Q: What does G0W0 with the Bethe-Salpeter equation (from r²SCAN) give for C₁₅H₁₄ON₂ (space group P1̄, No. 2)?
A: The calculated optical band gap (G0W0-BSE) is 4.77 eV, the lowest direct exciton energy (G0W0+BSE) is 4.77 eV, the calculated exciton binding energy Eb accounted for in the optical band gap is 1.64 eV and the first singlet exciton binding energy using G0W0 levels is 1.64 eV.

Q: What does G0W0 with the Bethe-Salpeter equation (from r²SCAN) give for Li₄P₂O₇ (tetralithium diphosphate) (space group P1̄, No. 2)?
A: The calculated optical band gap (G0W0-BSE) is 8.25 eV, the lowest direct exciton energy (G0W0+BSE) is 8.27 eV and the calculated exciton binding energy Eb accounted for in the optical band gap is 1.36 eV.

Task: estimate the G0W0 with the Bethe-Salpeter equation (from r²SCAN) result for Li₂B₂Se₅ (space group Cmcm, No. 63).
Answer: calculated optical band gap (G0W0-BSE) 2.64 eV, lowest direct exciton energy (G0W0+BSE) 2.64 eV and calculated exciton binding energy Eb accounted for in the optical band gap 0.84 eV

Q: What does G0W0 with the Bethe-Salpeter equation (from r²SCAN) give for CaWO₄ (calcium wolframate) (space group I4₁/a, No. 88)?
A: The calculated optical band gap (G0W0-BSE) is 5.06 eV, the lowest direct exciton energy (G0W0+BSE) is 5.06 eV and the calculated exciton binding energy Eb accounted for in the optical band gap is 1.51 eV.

Task: estimate the G0W0 with the Bethe-Salpeter equation (from r²SCAN) result for AgNaF₄ (space group I4/mcm, No. 140).
Answer: calculated optical band gap (G0W0-BSE) 1.85 eV, lowest direct exciton energy (G0W0+BSE) 1.92 eV and first singlet exciton binding energy using G0W0 levels 3.30 eV

Q: What does G0W0 with the Wannier-Mott model (from r²SCAN) give for ZnCdHg₂S₄ (space group I4̄2m, No. 121) (remark: with the binding by the Wannier-Mott model)?
A: The calculated optical band gap (G0W0-BSE) is 1.44 eV and the lowest direct exciton energy (G0W0+BSE) is 1.44 eV.

Q: What does G0W0 with the Bethe-Salpeter equation (from r²SCAN) give for kyanite (Al₂SiO₅) (remark: estimated for the indirect exciton, with the direct one at 8.81 eV)?
A: The calculated optical band gap (G0W0-BSE) is 8.68 eV.
Measurements on Al2SiO5 (P-1) find a band gap of 9.4 eV (kyanite, 300 K, normal-incidence specular reflectance).

Task: estimate the G0W0 with the Bethe-Salpeter equation (from r²SCAN) result for brownmillerite Sr2In2O5 (space group Ima2).
Answer: calculated optical band gap (G0W0-BSE) 2.68 eV, lowest direct exciton energy (G0W0+BSE) 2.68 eV and calculated exciton binding energy Eb accounted for in the optical band gap 0.23 eV